DFT results

r2SCAN on r2SCAN+rVV10 geometries gives a surface Mo atom (bonded to 10 Mo, and to C and O of the adsorbate; 0.1 Å above the adsorbate-free surface's top heavy atom; one of 3 alike) beside the adsorbed product of the step Co(C5H5)(CO)* → Co(C5H5)* + CO* (earlier: CoCp(CO)2 dissociates at its bond to CO) on adsorbate-free Mo (110) facet (surface coverage 0.89 nm⁻²) (remark: the product may have lower forms) a Bader charge of Mo (ground state) of 0.22 e, a Bader charge of Mo (with the core hole, counting its charge) of -0.21 e and a range of the initial-state Mo 3d5/2 shifts over the like atoms (highest less lowest) of 0.10 eV.